{"formula": "ScRh3(111) on HfS2(0001)", "xc": "r2SCAN+rVV10 with HSE06 band edges", "remark": "this method failed a lab check: a barrier's change between two metals on one substrate", "Ec − EF at the interface [eV]": 0.26, "EF − Ev at the interface [eV]": 1.58}
{"formula": "VNi2 on ZnO(000-1)", "xc": "r2SCAN with HSE06 band edges", "remark": "this method failed its lab check", "Ec − EF at the interface [eV]": 0.19, "EF − Ev at the interface [eV]": 2.31}
{"formula": "Si(001)/NiSi(010) heterointerface with Se atoms occupying Si sites", "case": "sheet concentration of 1.69×10¹⁴ atoms/cm²", "xc": "HSE06", "remark": "a lone dopant may differ; an idealized interface; the same calculation in r2SCAN failed its lab check", "relative energy E_rel on an interior Si lattice site (main interface site taken as zero) [eV]": 1.38, "solute energy relative to the main interface site (Si site, third atomic layer on the Si side) [eV]": 0.54, "energy difference ΔE (substitutional site in the 2nd Si atomic plane minus main interfacial site) [eV]": 0.00, "E_rel (Si site, NiSi interior, main interface site = 0) [eV]": 1.26}
{"formula": "ScGa3 on a GaP(100) substrate", "xc": "r2SCAN with HSE06 band edges", "remark": "this method failed its lab check", "Ec − EF at the interface [eV]": 0.75, "EF − Ev at the interface [eV]": 1.49}
{"formula": "Ag(001)/CuAlO2(01−12) stack", "xc": "r2SCAN+rVV10", "separation between the metal and substrate slabs [Å]": 2.26}
{"formula": "2D heterostructure GeS/GaSe", "xc": "r2SCAN+rVV10", "binding energy Eb [meV/Å²]": 15.32, "separation between the two sheets [Å]": 3.39, "interfacial dipole step ΔV [eV]": 0.093}
{"formula": "SnO(001)/ScNiSb(100) junction", "xc": "r2SCAN+rVV10 with HSE06 band edges", "Ev(film) - Ev(substrate) [eV]": -0.46, "Ec(film) - Ec(substrate) [eV]": -0.57}
{"formula": "P6/mmm FeSn(0001) on P63mc GaN(10-10)", "xc": "r2SCAN+rVV10", "remark": "this method failed a lab check: work of separation", "ideal work of separation (W_sep) [J m⁻²]": 2.09}
{"formula": "Ni(001)/S-terminated Ti2SC(0001) stack", "xc": "r2SCAN+rVV10", "separation work [J m⁻²]": 2.72, "work of adhesion Wad (at most 2γ_metal) [J m⁻²]": 2.72, "equilibrium contact angle [deg]": 94, "separation between the metal and substrate slabs [Å]": 1.65}
{"formula": "CuInS2(110)/ZnSnP2(110) junction", "xc": "HSE06", "remark": "not checked against measurements", "Ev(film) - Ev(substrate) [eV]": -0.14, "Ec(film) - Ec(substrate) [eV]": -0.67}
{"formula": "hexagonal MoS2(0001) with a Zr3Ge(110) overlayer", "xc": "r2SCAN+rVV10", "remark": "this method failed a lab check: work of separation", "ideal work of separation (W_sep) [J m⁻²]": 2.56}
{"formula": "Sn0.8Ga0.2O1.9/Si stack", "xc": "r2SCAN", "remark": "a learned potential made the glass; this method failed its lab check", "density of the dielectric [g/cm3]": 5.925, "relative permittivity of the insulating film at optical frequencies": 3.996}
{"formula": "monolayer SnSe on Sb(01-12)", "xc": "r2SCAN+rVV10 with HSE06 band edges", "remark": "this method failed a lab check: a barrier's change between two contacts, against spectra", "Ec − EF at the interface [eV]": 0.849, "EF − Ev at the interface [eV]": 0.696}
{"formula": "Ti4P3 on a GaSb(110) substrate", "xc": "r2SCAN", "interface energy [J m⁻²]": 1.06}
{"formula": "KTaO3/Ba0.5Ca0.5Hf0.5Ti0.5O3 interface on Ba0.5Ca0.5Hf0.5Ti0.5O3(001)", "xc": "a dielectric-dependent hybrid + spin-orbit coupling", "remark": "this method failed a lab check: barrier for electrons", "Ec(second layer) - Ec(first layer) [eV]": 0.750}
{"formula": "ML MoSi2N4 supported on ZrSiS", "xc": "r2SCAN+rVV10", "unrelaxed W_sep [J m⁻²]": 0.313, "sheet-to-surface distance [Å]": 3.265, "contact work function [eV]": 4.842, "vacuum level with the sheet relative to that without it [eV]": -0.081}
{"formula": "Fe2O3(0001) with a Mg4Ta2O9(0001) overlayer", "xc": "r2SCAN+rVV10", "ideal work of separation (W_sep) [J m⁻²]": 3.12, "minimum distance across the interface d_min [Å]": 2.08, "interface dipole barrier [eV]": -1.48}
{"formula": "BiFeO3(11-20) with a ZnAs(010) overlayer", "xc": "r2SCAN+rVV10", "ideal work of separation (W_sep) [J m⁻²]": 1.33, "minimum distance across the interface d_min [Å]": 1.92, "interface dipole barrier [eV]": -0.13}
{"formula": "substitutional C on the As site at the AlAs/GaAs(001) interface", "case": "sheet concentration of 1.56×10¹⁴ atoms/cm²", "xc": "r2SCAN", "E_rel (As site, GaAs interior, main interface site = 0) [eV]": 0.47, "energy for As-site substitution in the seventh GaAs atomic plane with respect to the main interfacial site [eV]": 0.49, "energy relative to the main interface site (As site, third atomic layer of GaAs) [eV]": 0.56, "energy on the As site in the first atomic layer of GaAs relative to the main interface site [eV]": 0.27, "energy at the As site in the second atomic layer of AlAs relative to the main interface site [eV]": 0.00, "E_rel (As site, AlAs interior, main interface site = 0) [eV]": 0.14}
{"formula": "ErS on a ZnS(001) substrate", "xc": "r2SCAN", "interface energy [J m⁻²]": -1.12}
{"formula": "β-Al0.5Ga1.5O3/β-AlIn0.25Ga0.75O3 interface on β-Al0.5Ga1.5O3(001)", "xc": "a dielectric-dependent hybrid + spin-orbit coupling", "remark": "this method failed a lab check: barrier for holes", "Ev(first layer) - Ev(second layer) [eV]": 0.133}
{"formula": "Zr2Ga on AlGaN2(000-1)", "xc": "r2SCAN with HSE06 band edges", "remark": "this method failed its lab check", "Ec − EF at the interface [eV]": 1.78, "EF − Ev at the interface [eV]": 2.40}
{"formula": "HfH2 on a 3C-SiC(100) substrate", "xc": "r2SCAN", "interface energy [J m⁻²]": 1.53}
{"formula": "PbHf0.5Ti0.5O3/SrTiO3 interface on SrTiO3(001)", "xc": "a dielectric-dependent hybrid + spin-orbit coupling", "Ev(first layer) - Ev(second layer) [eV]": 0.888, "theoretical band gap of the first layer [eV]": 3.064, "theoretical band gap of the second layer [eV]": 3.447}